Crystal & Space group & Case & Method & Remark & Result \\
\hline
bare (0001) β-Si3N4 & - & surface N atom (bonded to H and 2 Si; 0.3 Å below the adsorbate-free surface's top heavy atom) beside reacted dicobalt hexacarbonyl tert-butylacetylene (split into C12H9Co2O6 (on N and Si) and H (on N)), at a coverage of 0.67/nm² & r²SCAN on r²SCAN+rVV10 geometries & the surface is metastable, as it has a lower form; other products may be lower & ground-state Bader charge of N -1.96 e; Bader atomic charge q(N) in the core-hole final state, hole charge counted -1.58 e \\
c-boron nitride & - & Sc-on-B substitution, charge 0, atom: N with 3 B at 1.51 Å and 1 Sc at 1.89 Å, 1.9 Å from the defect & r²SCAN & - & ground-state Bader charge of N -2.11 e; change in N Bader charge relative to the perfect crystal 0.08 e \\
adsorbate-free Ir(111) & - & N atom (in C8H20N2Si; bonded to H, C and Si) of reacted SiH2(NHtBu)2 (split into C8H20N2Si (on Ir) and 2 × H (on Ir)), at a coverage of 0.63/nm² & r²SCAN on r²SCAN+rVV10 geometries & other products may be lower & ground-state Bader charge of N -1.57 e; Bader atomic charge q(N) in the core-hole final state, hole charge counted -1.39 e; ΔN_Bader of the adsorbate (core-hole state minus ground state, overestimates charge transfer) 0.70 \\
bare (100)-oriented germanium surface with asymmetric dimers in a primitive (2×2) pattern & - & N atom (bonded to 2 C and Si, and to Ge of the surface; one of 2 alike) of intact adsorbed SiH(NMe2)3, at a coverage of 0.78/nm² & r²SCAN on r²SCAN+rVV10 geometries & - & ground-state Bader charge of N -1.49 e; Bader atomic charge q(N) in the core-hole final state, hole charge counted -1.33 e; ΔN_Bader of the adsorbate (core-hole state minus ground state, overestimates charge transfer) 0.29; initial-state ΔBE(N 1s) range across like atoms (max − min) 0.08 eV \\
Ru(0001)-(1×1)-H with H in all fcc hollows & - & N atom (bonded to 3 C and Al) of intact adsorbed AlH3(NMe3), at a coverage of 0.99/nm² & r²SCAN on r²SCAN+rVV10 geometries & - & ground-state Bader charge of N -1.24 e \\
gallium nitride (GaN) & - & S-B pair (S_{N}–B_{Ga}), net charge +1 e & r²SCAN & - & mean Bader charge on 3 N atoms at 2.1 Å from the defect centre -1.77 e; mean Bader charge on 3 Ga atoms at 2.9 Å from the defect centre 1.55 e; Bader charge of one Ga atom 3.0 Å from the defect center 1.62 e; mean Bader charge on 3 Ga atoms at 3.2 Å from the defect centre 1.61 e; mean Bader charge on 2 Ga atoms at 3.6 Å from the defect centre 1.61 e; mean Bader charge on 2 Ga atoms at 3.8 Å from the defect centre 1.61 e \\
clean AlN(10-10) & - & surface N atom (bonded to 3 Al, and to Si of the adsorbate; 0.2 Å above the adsorbate-free surface's top heavy atom) beside intact adsorbed SiH3(NMe2), at a coverage of 1.08/nm² & r²SCAN on r²SCAN+rVV10 geometries & at best metastable, as a reacted form is lower & ground-state Bader charge of N -2.36 e; Bader atomic charge q(N) in the core-hole final state, hole charge counted -1.77 e \\
4H-silicon carbide & P6_3mc & N-Al pair (N_{C}–Al_{Si}), 4H polytype, charge 0, on the Si site with 4 C at 1.88 to 1.89 Å and the C site with 4 Si at 1.88 to 1.90 Å, atom: N with 3 Si at 1.86 to 1.87 Å and 1 Al at 2.00 Å, part of the defect & r²SCAN & - & ground-state Bader charge of N -2.33 e \\
hydroxylated α-Al2O3(0001) (5.1 terminal OH/nm², 5.1 bridging OH/nm²) & - & N atom (in C2H8N, which has no bond to the surface; bonded to 2 H and 2 C; donating 2 H bonds to O) of reacted HNMe2 (turned into C2H8N (with H from the slab, with no bond to the surface)), at a coverage of 0.73/nm² & r²SCAN on r²SCAN+rVV10 geometries & other products may be lower & ground-state Bader charge of N -1.22 e; Bader atomic charge q(N) in the core-hole final state, hole charge counted -1.23 e; ΔN_Bader of the adsorbate (core-hole state minus ground state, overestimates charge transfer) 0.15 \\
hydroxylated (-111) face of monoclinic-phase HfO2 bearing 2.3 terminal and 2.3 bridging OH groups per square nanometer & - & N atom (in C9H16HfN2; bonded to 2 C and Hf, and to Hf of the surface; N-C 1.38 to 1.47 Å, N-Hf 2.30 Å, N-surface Hf 2.37 Å) of the adsorbed product of the step O-Hf(C5H5)(NMe2)2* + O → O-Hf(C5H5)(NMe2)(NMeCH2)* + OH (earlier: HfCp(NMe2)3 binds at O-H and loses NMe2 as HNMe2), at a coverage of 0.76/nm² & r²SCAN on r²SCAN+rVV10 geometries & the product may have lower forms & ground-state Bader charge of N -1.36 e; Bader atomic charge q(N) in the core-hole final state, hole charge counted -1.24 e; ΔN_Bader of the adsorbate (core-hole state minus ground state, overestimates charge transfer) 0.23 \\
(111)-oriented TiN with one NH on every N site of the next growth layer & - & surface N atom (bonded to 3 Ti, and to Si of the adsorbate; 0.2 Å above the adsorbate-free surface's top heavy atom) beside the adsorbed product of the step N-H* + SiCl4 → N-SiCl3* + HCl, at a coverage of 1.08/nm² & r²SCAN on r²SCAN+rVV10 geometries & an idealized termination; the product may have lower forms & ground-state Bader charge of N -1.92 e; Bader atomic charge q(N) in the core-hole final state, hole charge counted -1.55 e \\
silylated SiO2 (α-cristobalite, (101) face) with 2.4 –OSi(CH₃)₃ and 2.4 residual OH per nm² & - & N atom (in a molecule with no bond to the surface; bonded to 2 C and Hf; one of 4 alike) of intact adsorbed Hf(NEtMe)4, at a coverage of 0.61/nm² & r²SCAN on r²SCAN+rVV10 geometries & one of several forms of this termination & ground-state Bader charge of N -1.30 e; Bader atomic charge q(N) in the core-hole final state, hole charge counted -1.20 e; ΔN_Bader of the adsorbate (core-hole state minus ground state, overestimates charge transfer) 0.05; initial-state ΔBE(N 1s) range across like atoms (max − min) 0.12 eV \\